First-principles data

| Formula | Space group | Theory | Formation energy from the elements [eV/atom] |
|---|---|---|---|
| hexagonal AcZr2N3 | P6_3mc | DFT-r2SCAN | -1.61 |
| rhombohedral Ni17O16 | R3m | DFT-r2SCAN | -0.95 |
| GdAg8Hg15ZnB7Se32 | P1 | r²SCAN+rVV10 | -0.24 |
| V-phase Sc2AlSi2 | - | DFT-PBEsol | -0.78 |